Simulation summary

Within DFT-HSE06, Cs2Sn2Cl5I in Amm2 (+2% biaxial strain in the (001) plane, other dimensions held) is found to have a lowest zone-centre optic mode frequency (negative when imaginary) of -118.1 1/cm.